CuZn7 in R-3m by r2SCAN -> density of electronic states g(E) within roughly 0.4 eV on either side of the Fermi level 0.260 states/eV per atom